DFT results

MS-B86bl predicts that the (11-20) facet of VNbTa₂N₄ [P-6m2, no. 187] (film thickness 7.2 Å) (remark: doubtful: it includes the strain energy of another functional's geometry) has a specific surface energy of 2.87 J m-2.
HSE06 gives YF3 [P-3c1] a theoretical band gap of 9.98 eV.
BLYP gives CdLiKO₂ [C2/m, no. 12] (remark: doubtful) a harmonic average of the effective mass of holes over crystal directions of 2.548 m₀.
PET-OMat-S (machine-learned potential) gives a neutral Ga vacancy (12-fold site) in YNi4Ga6 [P-6m2] (33-atom cell, from the pure elements) an energy of formation of 1.58 eV.
r2SCAN gives Ba2ZnGa4Si3 [P-4m2] a cell parameter a of 4.629 angstrom and a unit cell dimension c of 10.07 angstrom.
PBEsol gives Hf2IrCo2 [P4/mbm] an E_form of -0.51 eV per atom.
v2-sregTM predicts that the (100) facet of Ga₅Ti₂ [P4/mbm, no. 127] (film thickness 9.0 Å) has an electronic density of states near the Fermi level (within about 0.2 eV) of 0.825 states/eV per atom.
HSE06 predicts that a (110) film of InZnY₂ (thickness of about 10 Å, with substitution of the outermost In by Pb) has an electronic density of states near the Fermi level (within about 0.2 eV) of 0.380 states/eV per atom.
PBEsol predicts that the (110) surface of V2MoCr [Fm-3m] (10.5 Å film) has a work function Φ of 4.75 eV.
PBEsol gives the (100) facet of VGeSb [P4/nmm, no. 129] (film thickness 9.0 Å) a specific surface energy of 1.47 J m-2.
N12 predicts that Ta3NbC2N2 [P-6m2] (remark: doubtful: it includes the strain energy of another functional's geometry) has an E_form of -0.67 eV per atom.
LDA predicts that SnMgK₂Te₄ [I-42m, no. 121] has a conduction-band effective mass of 0.29 m₀.